Simulation summary

[r2SCAN+rVV10] (101) surface of α-cristobalite SiO2 with 4.9 Q³ silanols/nm², band of the bend of OH bonded to Ru and Si (one mode per cell) at the reacting site before the step O-Ru(C5H5)* + HCOOH → O-Ru(O2CH)* + CpH (earlier: RuCp2 binds at O-H and loses Cp as CpH), 1.6 nm² surface cell (remark: not checked against measurements): infrared intensity (per cell, field normal to the surface) = 5.6 km/mol